Calculated properties

LDA predicts that tetragonal LaY3Al8 (P-4m2) (remark: doubtful: it includes the strain energy of another functional's geometry) has a mixing enthalpy with respect to Fd-3m YAl2 and Fd-3m LaAl2 of 14.60 meV atom⁻¹.